compound  symmetry  system  theory  result
Ta3Nb4Co6  R-3m, rhombohedral  -  DFT-PBEsol  atomic volume 13.8 Å³/atom
Y4CuAuZn2  Pmm2, orthorhombic  -  vdW-DF-C09  D(E) averaged from about 0.2 eV below to about 0.2 eV above EF 0.674 states/eV per atom
NbMoSe4  P-3m1  +1.5% uniaxial strain along [11-20]  r²SCAN+D3(BJ)  D(E) averaged from about 0.4 eV below to about 0.4 eV above EF 0.382 states/eV per atom; strain energy per atom 2.168 meV atom⁻¹; axial stress under uniaxial loading (tensile positive) 2.168 GPa
PtAg5  C2/m, monoclinic  -  DFT-PBEsol  D(E) averaged from about 0.2 eV below to about 0.2 eV above EF 0.333 states/eV per atom
Ag2ZnSnS3Te  Cm  +4.5% shear strain between [100] and [010]  SG4  strain energy per atom 1.173 meV atom⁻¹; shearing stress 0.347 GPa
BaK2GeSSe3  P1, triclinic  on the lattice of BaAg2GeSSe3  LAK  computed E_gap 2.15 eV
SrScPt2Ga2  P-3m1  -  SevenNet-l3i5 (machine-learned potential)  atomic volume 21.2 Å³/atom
Y4IrSe3  Cmmm, orthorhombic  -  SevenNet-0 (machine-learned potential)  atomic volume 24.8 Å³/atom
Co2Zn2SnSi  Amm2, orthorhombic  -  DFT-PBEsol  enthalpy of formation -0.14 eV/atom
Ti2CrPt9  P4/mmm  -2% biaxial strain in the (110) plane  MACE-MPA-0 (machine-learned potential)  strain energy per atom 16.63 meV atom⁻¹; mean in-plane stress (negative in compression) -8.756 GPa
TiWS3Se  P3m1  -  rVV10  D(E) averaged from about 0.4 eV below to about 0.4 eV above EF 0.315 states/eV per atom; G_VRH 25.63 GPa; VRH Young's modulus 65.96 GPa; C11 172.0 GPa; C12 50.29 GPa; C13 13.14 GPa
Tm2O2Se  P-3m1, trigonal  -  DFT-PBEsol  atomic volume 16.4 Å³/atom
Os3O6Br5Cl  Fmm2, orthorhombic  +1% uniaxial strain along [100]  r²SCAN+D3(BJ)  atomic volume 20.5 Å³/atom
Li2Al2SeTe3  C2, monoclinic  -  DFT-PBEsol  computed E_gap 2.25 eV
P2S2Se  R-3m, rhombohedral  -  rev-vdW-DF2  electron effective mass m* 0.13 m0
K5AuO2Se  P4/mmm  -  GW (G0W0@HSE06)  computed min. direct gap 3.235 eV
ordered TaW0.8Mo0.2  P4/mmm, tetragonal  -  PET-MAD-S 1.6 (machine-learned potential)  enthalpy of formation -0.11 eV/atom
PbGe3C2  P3m1, trigonal  -2.25% biaxial strain in the (11-20) plane  DFT-r2SCAN  D(E) averaged from about 0.2 eV below to about 0.2 eV above EF 0.106 states/eV per atom; strain energy per atom 12.28 meV atom⁻¹; mean in-plane stress (negative in compression) -4.839 GPa
La4SnPTe2  P2/m, monoclinic  -  SevenNet-0 (machine-learned potential)  enthalpy of formation -1.45 eV/atom
B6As5Sb  Pm, monoclinic  -  DFT-HSE06  atomic volume 14.3 Å³/atom
Ti4FeRh  P4/mmm, tetragonal  -  AM05  D(E) averaged from about 0.2 eV below to about 0.2 eV above EF 0.827 states/eV per atom
Hf6ZnBi2  P-62m, hexagonal  -  mBEEF  D(E) averaged from about 0.2 eV below to about 0.2 eV above EF 0.416 states/eV per atom
InAlO3  R3c  -1.5% biaxial strain in the (0001) plane, other dimensions held  optB88-vdW  hole effective mass (harmonic mean over directions) 2.290 m0
cubic Pb2CoWO6  -  -  PET-OMat-S (machine-learned potential)  softest optical mode frequency at q = 0 (negative if unstable) -121.9 cm⁻¹